Simulation summary

Formula  System  Method  Remark  Activation barrier (from the adsorbed state) [eV]  Transition-state energy (relative to the separated reactants) [eV]  Reverse barrier [eV]  Overall barrier (largest rise from any state to a later one) [eV]
α-cristobalite SiO₂(101) surface with a single-silanol density of 4.9 nm⁻²  reaction O-SiH3* + O3 → O-SiH2(OOOH)* (oxidant's insertion; following O-H* + SiH3(NiPr2) → O-SiH3* + HNiPr2; the grafted Si is bonded to one O of the surface), lateral cell area of 1.63 nm²  RPBE//r2SCAN+rVV10  not checked against measurements; one determinant describes ozone poorly  0.38  0.45  3.47  0.45